First-principles data

Task: estimate the DFT (r2SCAN) result for Sr on Hf's site in HfO2 (space group Pca21) (net spin 2 μB at charge +2 and 1 μB at charge +1, in a metastable form at charge +1) (remark: the same atoms are lower as another defect; one charge would lose its carrier to a band; such values missed their lab check).
Answer: ħω_eff, charge state q = +2, along the +2/+1 configuration coordinate 25 meV, energy released on relaxing charge state +1 from the equilibrium geometry of charge state +2 to its own 1.01 eV, dimensionless Huang–Rhys coupling constant S for the defect relaxing in charge state +1 from its charge +2 geometry 28, ħω_eff, charge state q = +1, along the +2/+1 configuration coordinate 29 meV and PL FWHM (0 K, electron capture, initial charge +2) 0.43 eV